Q: What does optB88-vdW give for CsRbAu₂O₂ [Immm]?
A: The Debye temperature ΘD from the average sound velocity is 157.4 K.

Task: estimate the r2SCAN result for Gd₃CuO₆ [P-1].
Answer: Debye temperature ΘD from the average sound velocity 384.8 K

Q: What does PBEsol give for ZrTiPd [I4mm]?
A: The Debye temperature ΘD from the average sound velocity is 326.6 K.

Q: What does PBEsol give for Ta₄Mo₃Ir [Pmmm]?
A: The Debye temperature ΘD from the average sound velocity is 345.6 K.

Task: estimate the PBEsol result for NbPdZn2 [P4/mmm].
Answer: Debye temperature ΘD from the average sound velocity 283.4 K

Task: estimate the PBEsol result for Ru₆Pt [C2/m].
Answer: Debye temperature ΘD from the average sound velocity 531.0 K

Q: What does PBEsol give for TaMo₂C₂ [C2/m]?
A: The Debye temperature ΘD from the average sound velocity is 503.2 K.

Task: estimate the EAM (force field) result for AgPtCu₁₀ [I4/mmm].
Answer: Debye temperature ΘD from the average sound velocity 258.0 K

Task: estimate the MACE-MPA-0 (machine-learned potential) result for SrPdP [Amm2].
Answer: Debye temperature ΘD from the average sound velocity 293.8 K

Task: estimate the PBEsol result for VCr₅ [Cmmm].
Answer: Debye temperature ΘD from the average sound velocity 595.4 K

Q: What does PBEsol give for WIr₂Al₈ [Immm]?
A: The Debye temperature ΘD from the average sound velocity is 467.0 K.

Q: What does PET-MAD-S 1.6 (machine-learned potential) give for AgSi2As3 [Cc]?
A: The Debye temperature ΘD from the average sound velocity is 294.2 K.

Task: estimate the PBEsol result for Ta₂CoSi₂ [Immm] (remark: doubtful: it relaxed to a cell whose proportions differ from the given one's by over 8%).
Answer: Debye temperature ΘD from the average sound velocity 484.8 K

Q: What does PBEsol give for Ni₂MoGe₃ [Pmc2₁]?
A: The Debye temperature ΘD from the average sound velocity is 451.0 K.

Task: estimate the PBEsol result for Hf₃CSb [Cmcm].
Answer: Debye temperature ΘD from the average sound velocity 329.6 K

Q: What does PBEsol give for Au3Sn2Sb [C2/c]?
A: The Debye temperature ΘD from the average sound velocity is 149.3 K.